Q: What does PBEsol+D3(BJ) give for fluorite-type Cl2Sr in Fm-3m (-2.4% uniaxial strain parallel to [110])?
A: The E_strain is 1.773 meV atom⁻¹ and the tension-positive uniaxial stress is -0.826 GPa.